DFT results

| compound | space group | case | functional | remark | result |
|---|---|---|---|---|---|
| InBi(110) surface | F-43m | 14.5 Å thick film | PBE | - | mean distance to the nearest neighbour 2.950 Å; distance between the film's outermost nuclei 12.75 Å; shortest distance between two atoms 2.937 Å |
| O'3-NaNiO2 | C2/m | (100) surface, 7.5 Å film | r2SCAN | doubtful: the cell's symmetry or starting geometry may have kept it from a lower structure | mean distance to the nearest neighbour 1.940 Å; distance between the film's outermost nuclei 7.290 Å; shortest distance between two atoms 1.819 Å |
| orthorhombic MnP(001) surface | - | 8.8 Å thick film | PBE | - | mean distance to the nearest neighbour 2.274 Å; distance between the film's outermost nuclei 8.019 Å; shortest distance between two atoms 2.243 Å |
| PbSnO2 | P4/nmm | ultrathin sheet, N = 2 layers | PBE+D3(BJ) | - | mean distance to the nearest neighbour 2.280 Å; height between the outermost atoms 7.499 Å; mean spacing of the layers 5.176 Å |
| theta-CuGa2(001) surface | - | 5.8 Å thick film | PBEsol | - | mean distance to the nearest neighbour 2.616 Å; distance between the film's outermost nuclei 3.417 Å; shortest distance between two atoms 2.616 Å |
| Zr2CN(110) surface | P4/mmm | 9.3 Å thick film | PBE | - | mean distance to the nearest neighbour 2.241 Å; distance between the film's outermost nuclei 7.065 Å; shortest distance between two atoms 2.145 Å |
| ordered InP0.5Sb0.5(11-20) surface | P3m1 | 6.7 Å thick film | PBE | - | mean distance to the nearest neighbour 2.631 Å; distance between the film's outermost nuclei 5.240 Å; shortest distance between two atoms 2.530 Å |
| rock-salt LaSb | Fm-3m | (001) surface, 19.6 Å film | PBE | - | mean distance to the nearest neighbour 3.241 Å; distance between the film's outermost nuclei 16.45 Å; shortest distance between two atoms 3.180 Å |
| InSbSeTe2 | R3m | sheet, 1 layer | r2SCAN+D3(BJ) | - | mean distance to the nearest neighbour 2.922 Å; height between the outermost atoms 6.784 Å; lattice constant a 4.182 Å |
| merenskyite (PdTe2) | - | (10-10) face, 10.5 Å thick film | PBEsol | - | mean distance to the nearest neighbour 2.639 Å; distance between the film's outermost nuclei 9.096 Å; shortest distance between two atoms 2.631 Å |
| zabuyelite (Li2CO3) | - | (001) face, 11.2 Å thick film | PBEsol | - | mean distance to the nearest neighbour 1.488 Å; distance between the film's outermost nuclei 8.796 Å; shortest distance between two atoms 1.283 Å |
| Sn2GeSe6 | C2/m | sheet, 2 layers | r2SCAN+D3(BJ) | - | mean distance to the nearest neighbour 2.630 Å; height between the outermost atoms 9.434 Å; mean spacing of the layers 6.204 Å |